Computed values

uncovered W(110) compared with a SiOCH surrogate, methylated amorphous SiO₂ carrying 2.8 Si-bound CH₃ and 1.4 OH per nm², initial uptake of bis(ethylcyclopentadienyl)ruthenium after the inhibitor (dimethylamino)trimethylsilane (100 Pa; a layer with a one-molecule gap in each cell wherever it stays, which leaves SiOCH with none), precursor at 10 Pa; transition-state theory on r²SCAN+rVV10 (no better than guessing on published processes) (remark: this method missed its lab check on sticking probabilities; first steps on ideal surfaces, not a film's selectivity; one patch of a glass that a learned potential made; the limits are for a further step that takes 1 s or no time; the slab may have a lower form; this approach missed its lab check on selectivity; uptake on SiOCH may be too high; uptake on W(110) may be too high); lower estimate of log10 of the relative uptake rate, W(110) vs. SiOCH, at T = 150 °C 18.8; upper end of the range of log10(rate on W(110) / rate on SiOCH) for uptake at 150 °C 22.8